With LDA, we obtain for NbTaSc₂O₈ (Immm) a ΔH_f of -3.54 eV/atom.

Calculations on SnGeTe2 (P4/mmm) with r2SCAN (remark: doubtful: it includes the strain energy of another functional's geometry) yield a ΔH_f of -0.10 eV/atom.

Calculations on Zr3MoC4 (R-3m) with PET-OMat-S (machine-learned potential) yield a ΔH_f of -0.69 eV/atom.

Calculations on TaHfS₂Se₂ (Pm) with optB88-vdW yield a ΔH_f of -1.35 eV/atom.